{"formula": "AlH2(N(CH3)3) adsorption on Al/Ni-terminated NiAl(110)", "xc": "rev-vdW-DF2", "shortest Al-Ni distance (adsorbate Al, surface Ni) [Å]": 2.40, "shortest Al_ads–Al_surf distance [Å]": 2.86, "shortest H-Ni distance (adsorbate H, surface Ni) [Å]": 1.59, "d(Al–N) in the adsorbate [Å]": 2.10, "maximum C-N bond length within the adsorbate [Å]": 1.49, "maximum Al-H bond length within the adsorbate [Å]": 1.83}